Q: What does r2SCAN give for trigonal Co2AlSi2 (P-3m1) (remark: metallic, and in good metals electrons carry most of the heat)?
A: The carrier thermal conductivity at 300 K according to the Wiedemann–Franz law is 87 W m-1 K-1, the bulk modulus divided by modulus of rigidity is 1.74, the longitudinal wave speed c_L is 7.91 km s⁻¹, the transverse speed of sound is 4.51 km s⁻¹, the Debye-averaged speed of sound is 5.02 km s⁻¹, the T_Debye is 652 K and the minimum phonon thermal conductivity is 1.8 W m-1 K-1.

Q: What does r2SCAN give for orthorhombic Li2Nd2Si3 (Cmcm) (remark: metallic, and in good metals electrons carry most of the heat)?
A: The carrier thermal conductivity at 300 K according to the Wiedemann–Franz law is 13 W m-1 K-1, the bulk modulus divided by modulus of rigidity is 1.29, the longitudinal wave speed c_L is 5.58 km s⁻¹, the transverse speed of sound is 3.44 km s⁻¹, the Debye-averaged speed of sound is 3.80 km s⁻¹, the T_Debye is 417 K and the minimum phonon thermal conductivity is 0.94 W m-1 K-1.